Relaxed structures from a DFT study of atomic Br adsorbed on Al-terminated Al3Ti(110) precovered with 5.7 Al(CH3) per nm²

They can include metastable forms and reference structures, such as a clean host or a free molecule. Learned potentials proposed many of the starting structures, and made any amorphous part.

A slab (Al74BrC8H24Ti18), relaxed in rev-vdW-DF2 with the first 48 atoms held:
125
Lattice="10.842 0 0 -2.7105 12.9145 0 0 0 25" pbc="T T F"
Al 1.355 2.152 6
Al 4.066 2.152 6
Al 6.776 2.152 6
Al 9.487 2.152 6
Al -1.355 6.457 6
Al 1.355 6.457 6
Al 4.066 6.457 6
Al 6.776 6.457 6
Al -1.355 10.762 6
Al 1.355 10.762 6
Al 4.066 10.762 6
Al 6.776 10.762 6
Al 0 0 7.355
Ti 2.711 0 7.355
Al 5.421 0 7.355
Ti 8.132 0 7.355
Ti 0 4.305 7.355
Al 2.71 4.305 7.355
Ti 5.421 4.305 7.355
Al 8.132 4.305 7.355
Al 0 8.61 7.355
Ti 2.711 8.61 7.355
Al 5.421 8.61 7.355
Ti 8.131 8.61 7.355
Al 1.355 2.152 8.71
Al 4.066 2.152 8.71
Al 6.776 2.152 8.71
Al 9.487 2.152 8.71
Al -1.355 6.457 8.71
Al 1.355 6.457 8.71
Al 4.066 6.457 8.71
Al 6.776 6.457 8.71
Al -1.355 10.762 8.71
Al 1.355 10.762 8.71
Al 4.066 10.762 8.71
Al 6.776 10.762 8.71
Ti 0 0 10.066
Al 2.711 0 10.066
Ti 5.421 0 10.066
Al 8.132 0 10.066
Al 0 4.305 10.066
Ti 2.71 4.305 10.066
Al 5.421 4.305 10.066
Ti 8.132 4.305 10.066
Ti 0 8.61 10.066
Al 2.711 8.61 10.066
Ti 5.421 8.61 10.066
Al 8.131 8.61 10.066
Al 4.068 2.142 11.442
Al 6.771 2.134 11.427
Al 1.364 2.172 11.37
Al 9.501 2.157 11.41
Al 1.374 6.45 11.388
Al 6.782 6.441 11.409
Al 4.068 6.451 11.399
Al -1.364 10.763 11.372
Al 1.354 10.771 11.436
Al 4.065 10.773 11.434
Al 6.777 10.769 11.38
Al -1.343 6.436 11.46
Ti 2.678 0.018 12.715
Ti 8.135 0.028 12.734
Al 8.184 4.209 12.742
Ti 0.074 4.305 12.697
Ti 5.443 4.281 12.787
Al 0.047 8.61 12.845
Ti 2.714 8.603 12.775
Al 5.377 8.637 12.824
Al 2.69 12.896 12.83
Al -0.014 0.111 12.881
Al 2.759 4.308 12.933
Ti 8.132 8.616 12.97
Al 1.331 2.171 13.991
Al 6.781 6.299 14.024
Al -1.368 10.949 13.97
Al 6.769 10.972 13.984
Al 9.429 2.156 14.122
Al 1.343 6.432 14.088
Al 4.132 6.432 14.126
Al 1.327 10.745 14.14
Al 4.076 10.758 14.138
Al 4.033 2.136 14.166
Al 6.761 2.095 14.178
Al 9.461 6.165 14.174
Al -1.184 8.581 15.284
Al 6.587 8.637 15.273
Al -0.186 4.133 15.493
Al 0.42 12.871 15.534
Al 7.897 4.223 15.637
Al 4.975 12.881 15.57
Br 2.801 6.48 16.29
Al 2.697 11.465 16.334
Al 5.379 1.309 16.381
H 9.895 0.396 16.913
H -1.661 12.172 16.965
C -0.8 12.844 17.114
C 8.893 0.012 17.157
C -0.659 8.691 17.185
C 6.053 8.663 17.173
H 1.514 0.937 17.318
H 1.621 3.714 17.323
C 0.543 3.934 17.326
H 5.976 4.842 17.315
H 0.412 8.474 17.309
H 4.984 8.899 17.277
C 7.066 4.705 17.376
H 6.239 7.687 17.646
H -0.861 9.691 17.599
H 6.302 11.914 17.579
H 7.52 5.657 17.7
H 6.63 9.43 17.714
H 0.017 3.112 17.837
H -1.23 7.949 17.766
H 8.467 0.65 17.948
H 0.387 4.853 17.913
H 2.684 9.429 17.936
H -0.264 12.51 18.016
H 7.281 3.95 18.147
C 2.679 10.521 18.075
C 5.154 1.964 18.237
H 4.729 2.978 18.271
H 1.777 10.782 18.651
H 3.56 10.792 18.678
H 4.456 1.289 18.757
H 6.1 1.97 18.798

A slab (Al74BrC8H24Ti18), relaxed in rev-vdW-DF2 with the first 48 atoms held:
125
Lattice="10.842 0 0 -2.7105 12.9145 0 0 0 25" pbc="T T F"
Al 1.355 2.152 6
Al 4.066 2.152 6
Al 6.776 2.152 6
Al 9.487 2.152 6
Al -1.355 6.457 6
Al 1.355 6.457 6
Al 4.066 6.457 6
Al 6.776 6.457 6
Al -1.355 10.762 6
Al 1.355 10.762 6
Al 4.066 10.762 6
Al 6.776 10.762 6
Al 0 0 7.355
Ti 2.711 0 7.355
Al 5.421 0 7.355
Ti 8.132 0 7.355
Ti 0 4.305 7.355
Al 2.71 4.305 7.355
Ti 5.421 4.305 7.355
Al 8.132 4.305 7.355
Al 0 8.61 7.355
Ti 2.711 8.61 7.355
Al 5.421 8.61 7.355
Ti 8.131 8.61 7.355
Al 1.355 2.152 8.71
Al 4.066 2.152 8.71
Al 6.776 2.152 8.71
Al 9.487 2.152 8.71
Al -1.355 6.457 8.71
Al 1.355 6.457 8.71
Al 4.066 6.457 8.71
Al 6.776 6.457 8.71
Al -1.355 10.762 8.71
Al 1.355 10.762 8.71
Al 4.066 10.762 8.71
Al 6.776 10.762 8.71
Ti 0 0 10.066
Al 2.711 0 10.066
Ti 5.421 0 10.066
Al 8.132 0 10.066
Al 0 4.305 10.066
Ti 2.71 4.305 10.066
Al 5.421 4.305 10.066
Ti 8.132 4.305 10.066
Ti 0 8.61 10.066
Al 2.711 8.61 10.066
Ti 5.421 8.61 10.066
Al 8.131 8.61 10.066
Al 1.348 2.143 11.44
Al 4.063 2.148 11.355
Al 6.772 2.159 11.383
Al 9.48 2.152 11.442
Al 4.063 6.442 11.412
Al 6.784 6.447 11.432
Al 1.354 6.453 11.401
Al 9.483 6.46 11.389
Al -1.361 10.779 11.432
Al 1.361 10.764 11.391
Al 4.068 10.754 11.397
Al 6.781 10.78 11.441
Ti 8.095 0.007 12.743
Al 0.002 8.615 12.663
Al 5.451 8.594 12.702
Ti 0.015 12.91 12.732
Ti -0.008 4.305 12.79
Ti 5.41 4.302 12.81
Al -0.012 0.067 12.853
Al 5.413 0.05 12.879
Al 2.703 4.229 12.898
Al 8.115 4.278 12.903
Ti 2.719 8.607 12.932
Ti 8.145 8.579 12.874
Al 4.045 2.087 13.961
Al 6.748 2.138 14.015
Al 1.364 6.398 14.033
Al 4.057 6.401 14.039
Al -1.324 6.465 14.018
Al 1.354 10.848 14.021
Al 4.029 10.876 14.019
Al -1.336 10.772 14.113
Al 6.719 10.758 14.133
Al 1.365 2.097 14.204
Al 9.444 2.103 14.205
Al 6.805 6.43 14.188
Al 0.181 8.61 15.22
Al 4.992 8.653 15.242
Al -0.049 4.174 15.419
Al 5.258 4.295 15.517
Al -0.42 12.85 15.557
Al 5.835 12.855 15.566
Al 8.124 11.429 16.322
Al 0 1.26 16.441
Br 7.176 5.476 16.669
H 3.172 3.411 16.808
H 4.364 0.641 16.969
C 4.133 3.874 17.088
H 3.79 12.212 17.073
C 0.806 12.871 17.129
C 0.313 8.62 17.197
C 4.955 8.648 17.22
C 4.645 12.9 17.166
H 6.948 1.001 17.31
C 0.038 4.766 17.302
H -0.165 5.846 17.345
H 1.227 11.869 17.32
H 1.188 8.027 17.505
H 4.052 8.107 17.545
H 5.835 8.141 17.639
H 0.434 9.648 17.568
H 4.911 9.676 17.608
H 1.04 4.587 17.725
H 3.923 4.794 17.659
H -0.586 8.188 17.66
H 4.658 3.18 17.765
H -0.699 4.254 17.936
H 8.052 9.362 17.884
H 2.989 0.278 18.041
C 8.104 10.45 18.044
H 5.199 12.634 18.08
C 0.034 1.579 18.405
H -1.83 10.664 18.63
H 7.231 10.743 18.647
H 0.86 2.241 18.705
H 9.933 2.02 18.762
H 0.168 0.615 18.924

A slab (Al74BrC8H24Ti18), relaxed in rev-vdW-DF2 with the first 48 atoms held:
125
Lattice="10.842 0 0 -2.7105 12.9145 0 0 0 25" pbc="T T F"
Al 1.355 2.152 6
Al 4.066 2.152 6
Al 6.776 2.152 6
Al 9.487 2.152 6
Al -1.355 6.457 6
Al 1.355 6.457 6
Al 4.066 6.457 6
Al 6.776 6.457 6
Al -1.355 10.762 6
Al 1.355 10.762 6
Al 4.066 10.762 6
Al 6.776 10.762 6
Al 0 0 7.355
Ti 2.711 0 7.355
Al 5.421 0 7.355
Ti 8.132 0 7.355
Ti 0 4.305 7.355
Al 2.71 4.305 7.355
Ti 5.421 4.305 7.355
Al 8.132 4.305 7.355
Al 0 8.61 7.355
Ti 2.711 8.61 7.355
Al 5.421 8.61 7.355
Ti 8.131 8.61 7.355
Al 1.355 2.152 8.71
Al 4.066 2.152 8.71
Al 6.776 2.152 8.71
Al 9.487 2.152 8.71
Al -1.355 6.457 8.71
Al 1.355 6.457 8.71
Al 4.066 6.457 8.71
Al 6.776 6.457 8.71
Al -1.355 10.762 8.71
Al 1.355 10.762 8.71
Al 4.066 10.762 8.71
Al 6.776 10.762 8.71
Ti 0 0 10.066
Al 2.711 0 10.066
Ti 5.421 0 10.066
Al 8.132 0 10.066
Al 0 4.305 10.066
Ti 2.71 4.305 10.066
Al 5.421 4.305 10.066
Ti 8.132 4.305 10.066
Ti 0 8.61 10.066
Al 2.711 8.61 10.066
Ti 5.421 8.61 10.066
Al 8.131 8.61 10.066
Al 6.77 2.128 11.434
Al 9.498 2.14 11.387
Al 1.361 2.169 11.378
Al 4.061 2.153 11.443
Al -1.355 6.457 11.403
Al 1.362 6.455 11.399
Al 6.77 6.459 11.398
Al 6.771 10.746 11.38
Al -1.367 10.774 11.386
Al 1.361 10.786 11.434
Al 4.071 10.762 11.443
Al 4.066 6.457 11.452
Ti 2.692 0.003 12.725
Al 8.138 4.268 12.658
Al -0.004 8.646 12.658
Ti 5.44 12.912 12.726
Al 5.421 -0.001 12.822
Ti 0 4.307 12.846
Ti 5.441 4.307 12.822
Ti 2.691 8.606 12.822
Ti 8.134 8.607 12.849
Al 0 0.002 12.872
Al 2.758 4.305 12.969
Al 5.374 8.61 12.968
Al 1.374 2.019 13.991
Al 9.491 2.083 14.024
Al 6.761 6.371 14.015
Al 1.369 6.542 14.017
Al -1.359 10.835 14.022
Al 6.759 10.897 13.992
Al 9.485 6.454 14.054
Al 4.062 2.146 14.159
Al 6.807 2.092 14.15
Al 1.325 10.817 14.152
Al 4.071 10.769 14.159
Al 4.066 6.456 14.311
Al 8.152 4.264 15.247
Al -0.05 8.646 15.244
Al 0.669 4.264 15.386
Al 7.437 8.649 15.384
Al 3.145 0.018 15.569
Al 4.992 12.895 15.572
Al 5.41 1.388 16.363
Al 2.724 11.526 16.363
Br 4.052 6.446 16.706
H 9.856 0.593 16.937
H -1.704 12.287 16.939
C 8.921 0.049 17.15
C -0.791 12.87 17.142
C 8.232 4.444 17.222
C -0.114 8.485 17.222
C 1.038 4.146 17.312
C 7.063 8.756 17.311
H 1.606 0.972 17.433
H 2.098 3.891 17.47
H 8.958 5.211 17.53
H -0.834 7.716 17.54
H 6.001 8.999 17.468
H 6.485 11.947 17.478
H 7.232 4.747 17.569
H 0.889 8.193 17.568
H 8.499 3.49 17.699
H -0.386 9.443 17.69
H 0.413 3.369 17.781
H 0.846 5.104 17.818
H 7.265 7.797 17.812
H 7.68 9.537 17.782
H 5.082 3.416 17.924
H 3.057 9.498 17.922
H 8.425 0.547 17.999
H -0.286 12.419 18.012
C 5.312 2.351 18.09
C 2.824 10.562 18.089
H 4.505 1.924 18.706
H 6.249 2.286 18.663
H 1.885 10.624 18.66
H 3.629 10.99 18.707

A slab (Al74BrC8H24Ti18), relaxed in rev-vdW-DF2 with the first 48 atoms held:
125
Lattice="10.842 0 0 -2.7105 12.9145 0 0 0 25" pbc="T T F"
Al 1.355 2.152 6
Al 4.066 2.152 6
Al 6.776 2.152 6
Al 9.487 2.152 6
Al -1.355 6.457 6
Al 1.355 6.457 6
Al 4.066 6.457 6
Al 6.776 6.457 6
Al -1.355 10.762 6
Al 1.355 10.762 6
Al 4.066 10.762 6
Al 6.776 10.762 6
Al 0 0 7.355
Ti 2.711 0 7.355
Al 5.421 0 7.355
Ti 8.132 0 7.355
Ti 0 4.305 7.355
Al 2.71 4.305 7.355
Ti 5.421 4.305 7.355
Al 8.132 4.305 7.355
Al 0 8.61 7.355
Ti 2.711 8.61 7.355
Al 5.421 8.61 7.355
Ti 8.131 8.61 7.355
Al 1.355 2.152 8.71
Al 4.066 2.152 8.71
Al 6.776 2.152 8.71
Al 9.487 2.152 8.71
Al -1.355 6.457 8.71
Al 1.355 6.457 8.71
Al 4.066 6.457 8.71
Al 6.776 6.457 8.71
Al -1.355 10.762 8.71
Al 1.355 10.762 8.71
Al 4.066 10.762 8.71
Al 6.776 10.762 8.71
Ti 0 0 10.066
Al 2.711 0 10.066
Ti 5.421 0 10.066
Al 8.132 0 10.066
Al 0 4.305 10.066
Ti 2.71 4.305 10.066
Al 5.421 4.305 10.066
Ti 8.132 4.305 10.066
Ti 0 8.61 10.066
Al 2.711 8.61 10.066
Ti 5.421 8.61 10.066
Al 8.131 8.61 10.066
Al 1.336 2.121 11.448
Al 4.069 2.147 11.389
Al 6.783 2.168 11.374
Al 9.484 2.155 11.447
Al 1.346 6.449 11.427
Al 4.061 6.45 11.397
Al 6.786 6.445 11.399
Al 9.478 6.445 11.384
Al -1.356 10.773 11.424
Al 1.357 10.764 11.373
Al 4.064 10.762 11.383
Al 6.78 10.777 11.435
Ti 2.731 0.004 12.733
Ti 8.127 0.033 12.731
Al 2.7 4.218 12.678
Al 5.438 0.06 12.837
Ti -0.027 4.284 12.8
Ti 5.402 4.299 12.809
Al -0.046 8.631 12.784
Al 5.462 8.635 12.835
Ti 8.127 8.587 12.766
Al 8.099 4.306 12.935
Al -2.704 12.903 12.867
Ti 2.701 8.622 12.959
Al 4.102 2.06 14.029
Al 6.761 2.15 14.018
Al 4.084 6.366 14.001
Al 1.366 10.941 13.977
Al 4.083 10.974 13.987
Al 1.384 6.267 14.072
Al 6.743 6.45 14.125
Al -1.334 6.458 14.08
Al -1.338 10.721 14.117
Al 6.756 10.718 14.131
Al 9.465 2.083 14.213
Al 1.429 2.084 14.258
Al 3.093 4.207 15.317
Al 1.006 8.603 15.253
Al 4.182 8.683 15.296
Al -0.08 4.088 15.481
Al -0.405 12.775 15.558
Al 5.858 12.81 15.56
Br 7.968 6.408 16.317
Al 8.136 11.383 16.323
Al 0.016 1.203 16.458
H 6.42 0.493 16.921
H 1.608 12.117 17.101
C 4.647 12.875 17.142
C 4.666 8.569 17.205
C 0.564 8.684 17.179
C 0.783 12.845 17.162
H 3.948 0.93 17.269
C 3.479 4.351 17.258
H 5.752 8.677 17.344
H 4.57 4.461 17.367
C -0.086 4.655 17.38
H 0.048 5.747 17.425
H -0.47 8.358 17.363
H 4.384 11.856 17.474
H 4.359 7.598 17.622
H 0.679 9.707 17.566
H 2.987 5.224 17.711
H 1.242 8.02 17.74
H 3.159 3.443 17.793
H 4.163 9.368 17.774
H 9.796 4.41 17.857
H 8.098 9.308 17.869
H 7.846 0.468 17.989
H 0.718 4.181 17.956
C 8.104 10.396 18.041
H 0.214 12.638 18.082
C 0.058 1.48 18.429
H 7.205 10.653 18.622
H -1.854 10.636 18.652
H 1.003 1.943 18.753
H 10.073 2.115 18.778
H -0.027 0.505 18.935

A slab (Al74BrC8H24Ti18), relaxed in rev-vdW-DF2 with the first 48 atoms held:
125
Lattice="10.842 0 0 -2.7105 12.9145 0 0 0 25" pbc="T T F"
Al 1.355 2.152 6
Al 4.066 2.152 6
Al 6.776 2.152 6
Al 9.487 2.152 6
Al -1.355 6.457 6
Al 1.355 6.457 6
Al 4.066 6.457 6
Al 6.776 6.457 6
Al -1.355 10.762 6
Al 1.355 10.762 6
Al 4.066 10.762 6
Al 6.776 10.762 6
Al 0 0 7.355
Ti 2.711 0 7.355
Al 5.421 0 7.355
Ti 8.132 0 7.355
Ti 0 4.305 7.355
Al 2.71 4.305 7.355
Ti 5.421 4.305 7.355
Al 8.132 4.305 7.355
Al 0 8.61 7.355
Ti 2.711 8.61 7.355
Al 5.421 8.61 7.355
Ti 8.131 8.61 7.355
Al 1.355 2.152 8.71
Al 4.066 2.152 8.71
Al 6.776 2.152 8.71
Al 9.487 2.152 8.71
Al -1.355 6.457 8.71
Al 1.355 6.457 8.71
Al 4.066 6.457 8.71
Al 6.776 6.457 8.71
Al -1.355 10.762 8.71
Al 1.355 10.762 8.71
Al 4.066 10.762 8.71
Al 6.776 10.762 8.71
Ti 0 0 10.066
Al 2.711 0 10.066
Ti 5.421 0 10.066
Al 8.132 0 10.066
Al 0 4.305 10.066
Ti 2.71 4.305 10.066
Al 5.421 4.305 10.066
Ti 8.132 4.305 10.066
Ti 0 8.61 10.066
Al 2.711 8.61 10.066
Ti 5.421 8.61 10.066
Al 8.131 8.61 10.066
Al 4.065 2.146 11.401
Al 6.778 2.166 11.381
Al 9.482 2.155 11.444
Al 1.35 6.45 11.413
Al 4.062 6.456 11.386
Al 9.48 6.455 11.384
Al 4.068 10.749 11.381
Al -1.359 10.783 11.425
Al 1.363 10.776 11.385
Al 6.776 10.767 11.435
Al 1.338 2.122 11.452
Al 6.778 6.454 11.454
Ti 8.112 0.013 12.726
Al 2.692 4.245 12.673
Al -0.012 8.644 12.656
Ti 0.019 12.913 12.743
Ti -0.016 4.293 12.799
Ti 5.393 4.309 12.828
Ti 8.145 8.582 12.81
Al 5.429 0.025 12.87
Al 10.839 0.004 12.852
Ti 2.698 8.612 12.884
Al 5.464 8.614 12.939
Al 8.089 4.301 12.987
Al 4.087 2.061 14.038
Al 6.745 2.136 14.023
Al 4.107 6.415 13.985
Al -1.322 6.482 14.007
Al 1.364 10.864 14.015
Al 4.091 10.912 13.985
Al 1.385 6.366 14.067
Al 6.769 10.728 14.125
Al -1.328 10.76 14.117
Al 9.439 2.051 14.191
Al 1.392 2.111 14.255
Al 6.803 6.46 14.292
Al 0.253 8.593 15.211
Al 3.098 4.26 15.276
Al -0.26 4.159 15.436
Al 3.496 8.67 15.395
Al -0.419 12.823 15.571
Al 5.835 12.8 15.56
Al 8.12 11.399 16.332
Al -0.011 1.224 16.444
Br 6.908 6.411 16.677
H 6.301 0.208 16.855
C 4.619 12.852 17.137
H 4.051 0.883 17.231
C 3.188 4.406 17.25
C 0.201 8.608 17.196
H 1.456 12.025 17.21
C 0.747 12.869 17.191
C -0.544 4.728 17.305
H -0.572 5.827 17.349
C 3.901 8.743 17.316
H 4.234 4.648 17.499
H -0.81 8.325 17.525
H 4.969 8.965 17.464
H 2.54 5.206 17.637
H 0.921 7.89 17.615
H 0.429 9.611 17.586
H 4.589 11.868 17.632
H 2.911 3.455 17.73
H 9.329 4.356 17.67
H 3.687 7.78 17.805
H 3.304 9.528 17.807
H 7.684 0.672 17.878
H 7.782 9.342 17.858
H 0.245 4.368 17.978
C 7.969 10.412 18.041
H 0.141 12.821 18.109
C 0.014 1.572 18.403
H 7.121 10.809 18.623
H 9.954 2.104 18.739
H 0.891 2.163 18.706
H -1.965 10.504 18.655
H 0.056 0.61 18.939

A slab (Al74C8H24Ti18), relaxed in rev-vdW-DF2 with the first 48 atoms held:
124
Lattice="10.842 0 0 -2.7105 12.9145 0 0 0 25" pbc="T T F"
Al 1.355 2.152 6
Al 4.066 2.152 6
Al 6.776 2.152 6
Al 9.487 2.152 6
Al -1.355 6.457 6
Al 1.355 6.457 6
Al 4.066 6.457 6
Al 6.776 6.457 6
Al -1.355 10.762 6
Al 1.355 10.762 6
Al 4.066 10.762 6
Al 6.776 10.762 6
Al 0 0 7.355
Ti 2.711 0 7.355
Al 5.421 0 7.355
Ti 8.132 0 7.355
Ti 0 4.305 7.355
Al 2.71 4.305 7.355
Ti 5.421 4.305 7.355
Al 8.132 4.305 7.355
Al 0 8.61 7.355
Ti 2.711 8.61 7.355
Al 5.421 8.61 7.355
Ti 8.131 8.61 7.355
Al 1.355 2.152 8.71
Al 4.066 2.152 8.71
Al 6.776 2.152 8.71
Al 9.487 2.152 8.71
Al -1.355 6.457 8.71
Al 1.355 6.457 8.71
Al 4.066 6.457 8.71
Al 6.776 6.457 8.71
Al -1.355 10.762 8.71
Al 1.355 10.762 8.71
Al 4.066 10.762 8.71
Al 6.776 10.762 8.71
Ti 0 0 10.066
Al 2.711 0 10.066
Ti 5.421 0 10.066
Al 8.132 0 10.066
Al 0 4.305 10.066
Ti 2.71 4.305 10.066
Al 5.421 4.305 10.066
Ti 8.132 4.305 10.066
Ti 0 8.61 10.066
Al 2.711 8.61 10.066
Ti 5.421 8.61 10.066
Al 8.131 8.61 10.066
Al 4.072 2.141 11.443
Al 6.774 2.135 11.438
Al 1.368 2.168 11.371
Al 9.502 2.159 11.417
Al -1.35 6.447 11.444
Al 6.781 6.442 11.409
Al 1.365 6.463 11.405
Al 4.067 6.454 11.418
Al -1.364 10.757 11.373
Al 1.351 10.765 11.439
Al 4.061 10.775 11.443
Al 6.772 10.768 11.379
Ti 2.684 0.008 12.708
Ti 8.138 0.031 12.74
Ti 0.076 4.316 12.673
Al 8.186 4.219 12.753
Ti 5.435 4.284 12.791
Ti 2.701 8.594 12.809
Al 5.366 8.618 12.769
Al 2.694 12.895 12.834
Al -0.01 0.12 12.891
Al 0.024 8.595 12.87
Al 2.754 4.276 12.957
Ti 8.108 8.615 12.974
Al 1.348 2.166 13.995
Al 6.769 6.304 14.04
Al 1.39 6.431 14.048
Al -1.367 10.947 13.97
Al 6.774 10.971 13.98
Al 9.467 2.199 14.145
Al 9.478 6.193 14.148
Al 4.084 6.437 14.094
Al 1.323 10.748 14.136
Al 4.086 10.753 14.148
Al 4.043 2.134 14.165
Al 6.788 2.103 14.194
Al 6.386 8.646 15.241
Al -1.361 8.591 15.315
Al -0.081 4.217 15.469
Al 0.417 12.882 15.526
Al 4.968 12.873 15.579
Al 8.008 4.244 15.655
Al 2.684 11.466 16.331
Al 5.385 1.31 16.383
H -1.887 12.842 16.765
H 2.002 4.203 17.015
C 1.876 0.006 17.078
C 0.913 4.217 17.188
C -0.834 8.69 17.215
C 5.888 8.651 17.154
H 6.835 12.016 17.202
C 6.142 12.874 17.195
H 9.462 0.876 17.251
H 6.015 4.794 17.276
H 4.808 8.484 17.279
H 0.261 8.655 17.324
C 7.108 4.702 17.366
H 1.992 0.95 17.635
H 6.141 9.616 17.619
H 7.511 5.673 17.702
H 6.423 7.851 17.688
H -1.196 9.622 17.675
H 0.649 3.332 17.788
H 0.671 5.112 17.781
H -1.262 7.839 17.769
H -0.622 12.095 17.777
H 2.579 9.428 17.93
H 7.332 3.957 18.145
C 2.644 10.518 18.071
H 5.534 12.819 18.113
C 5.171 1.961 18.242
H 4.723 2.965 18.289
H 3.551 10.728 18.658
H 1.772 10.833 18.665
H 4.5 1.267 18.774
H 6.128 1.988 18.785
